DFT results

Formula, Space group, Method, Result
Sc2ZrSi2, P4/mbm, DFT (r2SCAN), plasma frequency 2.79 eV; rms Fermi velocity 2.84 ×10⁵ m/s; resistivity times mean free path 19.1 ×10⁻¹⁶ Ω m²; lowest plasma frequency 2.69 eV; highest plasma frequency 2.97 eV; resistivity times mean free path along best axis 16.5 ×10⁻¹⁶ Ω m²
Y8GeP3Te3, No. 166, r2SCAN+rVV10, plasma frequency 2.85 eV; rms Fermi velocity 4.47 ×10⁵ m/s; resistivity times mean free path 29.4 ×10⁻¹⁶ Ω m²; lowest plasma frequency 1.99 eV; highest plasma frequency 3.19 eV; resistivity times mean free path along best axis 23.9 ×10⁻¹⁶ Ω m²
ScZr3Rh4, No. 47, DFT (r2SCAN), plasma frequency 5.61 eV; rms Fermi velocity 5.09 ×10⁵ m/s; resistivity times mean free path 8.54 ×10⁻¹⁶ Ω m²; lowest plasma frequency 4.90 eV; highest plasma frequency 6.33 eV; resistivity times mean free path along best axis 7.00 ×10⁻¹⁶ Ω m²
half-Heusler YAuPb, -, DFT (r2SCAN), plasma frequency 0.33 eV; rms Fermi velocity 2.20 ×10⁵ m/s
Cr2Fe3Ge2, R3m, DFT (r2SCAN), plasma frequency 2.45 eV; rms Fermi velocity 3.14 ×10⁵ m/s; resistivity times mean free path 33.0 ×10⁻¹⁶ Ω m²; lowest plasma frequency 1.47 eV; highest plasma frequency 2.81 eV; resistivity times mean free path along best axis 26.6 ×10⁻¹⁶ Ω m²
Hf4Ti3Nb, No. 25, DFT (r2SCAN), plasma frequency 2.60 eV; rms Fermi velocity 2.44 ×10⁵ m/s; resistivity times mean free path 19.3 ×10⁻¹⁶ Ω m²; lowest plasma frequency 2.37 eV; highest plasma frequency 2.90 eV; resistivity times mean free path along best axis 16.3 ×10⁻¹⁶ Ω m²
VCoRh, No. 8, DFT (r2SCAN), plasma frequency 3.40 eV; rms Fermi velocity 2.90 ×10⁵ m/s; resistivity times mean free path 13.5 ×10⁻¹⁶ Ω m²; lowest plasma frequency 3.00 eV; highest plasma frequency 3.62 eV; resistivity times mean free path along best axis 12.2 ×10⁻¹⁶ Ω m²
Y4RuCd, No. 216, DFT (r2SCAN), plasma frequency 0.98 eV; rms Fermi velocity 1.12 ×10⁵ m/s; resistivity times mean free path 63.3 ×10⁻¹⁶ Ω m²
Hf2Co3Ga, No. 194, DFT (r2SCAN), plasma frequency 2.02 eV; rms Fermi velocity 2.63 ×10⁵ m/s; resistivity times mean free path 34.2 ×10⁻¹⁶ Ω m²; lowest plasma frequency 1.49 eV; highest plasma frequency 2.79 eV; resistivity times mean free path along best axis 19.6 ×10⁻¹⁶ Ω m²
MoO2Te, No. 2, r2SCAN+U, plasma frequency 4.34 eV; rms Fermi velocity 7.36 ×10⁵ m/s; resistivity times mean free path 22.2 ×10⁻¹⁶ Ω m²; lowest plasma frequency 1.69 eV; highest plasma frequency 5.85 eV; resistivity times mean free path along best axis 13.3 ×10⁻¹⁶ Ω m²
Nb4Al2C, No. 227, DFT (r2SCAN), plasma frequency 2.30 eV; rms Fermi velocity 3.23 ×10⁵ m/s; resistivity times mean free path 32.0 ×10⁻¹⁶ Ω m²
Sc2InN, No. 63, DFT (r2SCAN), plasma frequency 3.53 eV; rms Fermi velocity 4.93 ×10⁵ m/s; resistivity times mean free path 20.8 ×10⁻¹⁶ Ω m²; lowest plasma frequency 2.48 eV; highest plasma frequency 4.94 eV; resistivity times mean free path along best axis 11.8 ×10⁻¹⁶ Ω m²